Simulation summary

rhombohedral LaNiO₃ by r2SCAN, harmonic → top of the phonon spectrum by r2SCAN 577 cm⁻¹, lowest phonon among the waves that double the cell (negative if imaginary) by r2SCAN 74 cm⁻¹, ratio of the lowest phonon gap's upper edge to its lower (1 if there is no gap) by r2SCAN 1, harmonic heat capacity per volume at 298 K by r2SCAN 3.03 MJ/(m³·K)
ZnSbAsO4 (Pbam), (010) surface by r2SCAN+rVV10 → surface energy 0.65 J/m2
Mg2TaN3 (Cmc21) by DFT (r2SCAN) → largest coupling of a longitudinal thickness vibration 15.6 %, largest longitudinal piezoelectric strain coefficient 25.0 pC/N, largest longitudinal piezoelectric stress coefficient 1.57 C/m², largest transverse coefficient e31,f of a clamped film 1.76 C/m², largest longitudinal piezoelectric voltage coefficient 176.3 mV m/N, largest harvesting figure e31,f²/ε 28.0 GPa
LiInGa₂ (P4/mmm, No. 123), (110) surface by DFT (r2SCAN) → surface energy 0.51 J/m2
Be4Sb2SiTe3 (I-4m2) by DFT (r2SCAN) → volume 23.4 Å³/atom
LiZnCr(PO4)2 (P3) by r2SCAN+U → energy above competing phases 40 meV/atom
LiAl₂F₇ (C2/c, No. 15), (100) surface by DFT (r2SCAN) (remark: may be polar) → surface energy 2.84 J/m2
Nb₅As₄ (I4/m, No. 87) by isotropic Eliashberg theory in r2SCAN → superconducting temperature by isotropic Eliashberg theory in r2SCAN, with any correction for spin-orbit coupling 0.0 K
ZnWN₂ (P6₃/mmc, No. 194) by strained cells' stresses (r2SCAN) → longitudinal modulus, as AMSET was given it 457 GPa
ScOsGe (P6̄2m, No. 189) by DFT (PBEsol) → bulk modulus 178 GPa
Ca2OBr2 (Pnma) by hybrid DFT (HSE06) → theoretical least direct gap 5.26 eV
c-BAs, carriers: holes by full matrix elements in PBEsol, on HSE06's bands → hole mobility from full matrix elements 2400 cm²/(V s)
Ba2Ge (Pnma) by DFT (r2SCAN) → density 4.92 g/cm³, energy above competing phases -66 meV/atom, cohesive energy 3.29 eV/atom
Zn2InGaAs2S2 (Pm) by DFT (r2SCAN) → magnetic moment 0.00 μB/atom
ThMo6S8 (R-3) by DFT (r2SCAN) → magnetic moment 0.00 μB/atom
ZnIn4P4Te (R3m) by DFT (r2SCAN) → magnetic moment 0.00 μB/atom
In₃Br₄ (Pm3̄m, No. 221), nonmagnetic calculation by r2SCAN+rVV10 → density 4.71 g/cm³, cohesive energy 2.65 eV/atom, states at Fermi level 0.367 per eV per atom
Ga2GeS (I-42d) by an optimally tuned hybrid (PBE-based, with a spin-orbit correction) → theoretical excess of the least direct gap over the band gap, by the optimally tuned hybrid 0.00 eV
ScRu₃C (Pm3̄m, No. 221) by DFT (r2SCAN) → magnetic moment 0.00 μB/atom
Hf₂TiO₆ (Pbcn, No. 60), temperature: 300 by Boltzmann equation in the hybrid HSE06 → mean lattice thermal conductivity in HSE06 at 300 K 4.27 W/(m K), lattice thermal conductivity in its worst direction at 300 K by the Boltzmann equation in HSE06 3.01 W/(m K), ratio of the best direction's lattice thermal conductivity to the worst's at 300 K by the Boltzmann equation in HSE06 1.66, mean width of the phonons, as a share of their frequency, in HSE06 at 300 K 2.1 %, share of the lattice thermal conductivity that is tunnelling between modes at 300 K by the Boltzmann equation in HSE06 14.42 %
Ge₂SeS (R3m, No. 160) by hybrid DFT (HSE06) → volume 22.4 Å³/atom
Zr2Nb7Pb (R-3m) by DFT (r2SCAN) → formation energy 0.02 eV/atom
cubic GeTe (Fm3̄m, No. 225) by HSE06 with spin-orbit coupling where it matters, averaged at 300 K, over all directions → mean hole mass in HSE06 0.04 mₑ [measured: GeTe (R3m): hole mass 0.3 m_e (2e+20 carriers per cm³, density-of-states)]
fluorite-type PtGa₂ (Fm3̄m, No. 225), (211) surface by DFT (r2SCAN) → work function 4.45 eV